DFT results

[r2SCAN+rVV10] a free-standing (0001) film of 2 cation layers cut from wurtzite (P63mc) ZnO, 2×2 cell, with 2 × (F⁻ added on the positive face and H⁺ added on the negative face) per 36 Å² cell (remark: not checked against measurements): surface stress σs parallel to the 6.46 Å side of the cell (+ tensile, − compressive) = 0.82 N/m, surface stress perpendicular to the 6.46 Å cell edge (tensile positive) = 0.75 N/m, shear surface stress along the 6.46 Å cell edge (absolute value) = 0.07 N/m